Compound; System; Theory; Remark; Result
InGaZnO4 glass; substitutional Ir impurity at the In site (Ir_In), averaged over sites; DFT-r2SCAN; "the same calculation in HSE06 failed its lab check; a learned potential made the glass"; "transition level above valence band (+2/+1) 0.60 eV; transition level above valence band (+1/0) 1.40 eV; transition level above valence band (0/-1) 2.43 eV; transition level above valence band (-1/-2) 2.56 eV; transition level above valence band (0/-2) 2.49 eV"
GaAsSe glass (atomic ratio Ga:As:Se = 17:50:33); -; r²SCAN+rVV10; "a learned potential made the glass; this method failed its lab check; its conductivities tend to be low"; "Allen-Feldman thermal conductivity (100 K) 0.162 W/(m K); Allen-Feldman thermal conductivity (150 K) 0.175 W/(m K); Allen-Feldman thermal conductivity (200 K) 0.181 W/(m K); Allen-Feldman thermal conductivity (250 K) 0.184 W/(m K); Allen-Feldman thermal conductivity (400 K) 0.187 W/(m K); Allen-Feldman thermal conductivity (500 K) 0.188 W/(m K)"